Calculated properties

GGA-PBEsol gives Li3Ag5O4 (C2/m) an average first-shell bond length around the Li site of 2.214 angstrom.

r²SCAN predicts that Li3Cu5O4 (C2) has an average first-shell bond length around the Li site of 1.966 angstrom.

GGA-PBEsol predicts that In3Li5O4 (Pm) has an average first-shell bond length around the Li site of 1.901 angstrom.